Simulation summary

Hg3 Mg1 S2 Te2 (R3m, rhombohedral), +1% (0001) biaxial strain by MACE-MPA-0 (machine-learned potential) → E_strain 1.574 meV/atom, avg. in-plane stress (+ = tension) 0.790 GPa
Na2HgSiS4 (I-42m), -3% uniaxial strain along [110] by DFT-PBEsol → E_strain 4.299 meV/atom, uniaxial tensile stress (negative in compression) -1.919 GPa
Sc2InN3 (I4/mmm), +0.75% biaxial strain in the (001) plane by DFT (r2SCAN) → E_strain 1.409 meV/atom, avg. in-plane stress (+ = tension) 2.782 GPa
2H-MoTe2 (P63/mmc), +2% uniaxial strain along [11-20] by r2SCAN+rVV10 → E_strain 3.420 meV/atom, uniaxial tensile stress (negative in compression) 2.150 GPa
La2 O3 Y1 (P-3m1, trigonal), -2.4% (0001) biaxial strain by MACE-MPA-0 (machine-learned potential) → E_strain 13.22 meV/atom, avg. in-plane stress (+ = tension) -5.634 GPa
ZnS (R3m), +4.5% biaxial strain in the (0001) plane by Stillinger-Weber (force field) → E_strain 25.68 meV/atom, avg. in-plane stress (+ = tension) 5.174 GPa
Al1 B2 N3 (I-4m2, tetragonal), -0.5% (001) biaxial strain by DFT (r2SCAN) → E_strain 0.850 meV/atom, avg. in-plane stress (+ = tension) -3.261 GPa
Al1 As1 P1 Sc1 (R3m, rhombohedral), +0.5% (11-20) biaxial strain by r2SCAN+D3(BJ)-ATM → E_strain 0.457 meV/atom, avg. in-plane stress (+ = tension) 0.609 GPa
Au (gold), ε = +3% along [110], all other strain components zero by WC (remark: doubtful) → E_strain 11.19 meV/atom
Pb3 S4 Sn1 (R-3m, rhombohedral), -1.2% (0001) biaxial strain by DFT (r2SCAN) → E_strain 2.007 meV/atom, avg. in-plane stress (+ = tension) -1.034 GPa
Al1 As3 Ga3 P1 (P3m1, trigonal), +2% biaxial strain in (0001), no Poisson relaxation by PET-OMat-S+D3(BJ) (machine-learned potential) → E_strain 9.542 meV/atom, avg. in-plane stress (+ = tension) 3.291 GPa
half-Heusler HfPtGe (F-43m, cubic), uniaxial [001] strain of +1.2% by optB88-vdW → E_strain 1.058 meV/atom, uniaxial tensile stress (negative in compression) 1.432 GPa
MgCN2 (magnesium carbodiimide) (R-3m, rhombohedral), uniaxial [11-20] strain of -2% by DFT (r2SCAN) → E_strain 2.102 meV/atom, uniaxial tensile stress (negative in compression) -2.866 GPa
Fr1 I2 K1 (R-3m, rhombohedral), -3% (0001) biaxial strain by PET-MAD-S 1.6 (machine-learned potential) → E_strain 3.203 meV/atom, avg. in-plane stress (+ = tension) -0.350 GPa
Sc2RuPt (P4/mmm), +3% biaxial strain in the (100) plane, other dimensions held by hybrid DFT (HSE06) → E_strain 33.45 meV/atom, avg. in-plane stress (+ = tension) 9.951 GPa
ScInS2 (P63/mmc), -4.5% biaxial strain in the (0001) plane by PET-OMAD-S (machine-learned potential) → E_strain 29.76 meV/atom, avg. in-plane stress (+ = tension) -5.329 GPa
Mg1 O2 Zn1 (P4/nmm, tetragonal), uniaxial [100] strain of -1.5% by DFT-PBEsol → E_strain 1.819 meV/atom, uniaxial tensile stress (negative in compression) -3.924 GPa
PoGa2S4 (I4/m), +1.2% biaxial strain in the (001) plane by r2SCAN+rVV10 → E_strain 0.997 meV/atom, avg. in-plane stress (+ = tension) 0.542 GPa
Al1 B1 Ga1 P3 (P3m1, trigonal), -0.75% (0001) biaxial strain by DFT-PBEsol → E_strain 1.277 meV/atom, avg. in-plane stress (+ = tension) -1.571 GPa
ZnO2 (zinc dioxide) (Pa-3, cubic), -3% (001) biaxial strain by DFT-PBEsol → E_strain 15.65 meV/atom, avg. in-plane stress (+ = tension) -9.210 GPa
Ba2 Be1 N2 (I4/mmm, tetragonal), uniaxial [100] strain of -0.75% by DFT-PBEsol → E_strain 0.343 meV/atom, uniaxial tensile stress (negative in compression) -0.654 GPa
As1 Bi3 Ga3 In1 (Amm2, orthorhombic), +1% (001) biaxial strain by MACE-MPA-0+D3(BJ) (machine-learned potential) → E_strain 0.866 meV/atom, avg. in-plane stress (+ = tension) 0.448 GPa
zinc-blende beryllium selenide (F-43m, cubic), -0.8% (110) biaxial strain by PET-OMat-S (machine-learned potential) → E_strain 1.185 meV/atom, avg. in-plane stress (+ = tension) -1.398 GPa
PbBrI (R-3m), +2% biaxial strain in the (0001) plane by rVV10 → E_strain 2.354 meV/atom, avg. in-plane stress (+ = tension) 0.473 GPa
CeSnO4 (P4/mmm), -3% biaxial strain in the (001) plane by DFT (r2SCAN) → E_strain 33.37 meV/atom, avg. in-plane stress (+ = tension) -15.20 GPa
Cu4Sn (I4/m), +1.6% biaxial strain in the (001) plane by hybrid DFT (HSE06) (remark: doubtful) → E_strain 1.733 meV/atom
Cd3 Hg2 Se1 Te4 (R3m, rhombohedral), -1.6% (10-10) biaxial strain by DFT (r2SCAN) → E_strain 3.379 meV/atom, avg. in-plane stress (+ = tension) -0.996 GPa
Hf1 S2 Se2 Zr1 (Cm, monoclinic), uniaxial [010] strain of +2% by rev-vdW-DF2 → E_strain 3.275 meV/atom, uniaxial tensile stress (negative in compression) 2.259 GPa
cinnabar-type cadmium(II) telluride (P3121, trigonal), uniaxial [1-100] strain of +0.5% by Stillinger-Weber (force field) → E_strain 0.058 meV/atom, uniaxial tensile stress (negative in compression) 0.117 GPa
CaS3 (calcium trisulfide) (Aea2, orthorhombic), -0.75% (001) biaxial strain by DFT-PBEsol → E_strain 0.550 meV/atom, avg. in-plane stress (+ = tension) -0.556 GPa
Ba3 O2 P2 Se6 (P-3m1, trigonal), -1.5% (0001) biaxial strain by DFT (r2SCAN) → E_strain 2.075 meV/atom, avg. in-plane stress (+ = tension) -0.816 GPa
ZnV2O6 (Amm2), +2% biaxial strain in the (001) plane by MACE-MPA-0 (machine-learned potential) → E_strain 5.932 meV/atom, avg. in-plane stress (+ = tension) 2.947 GPa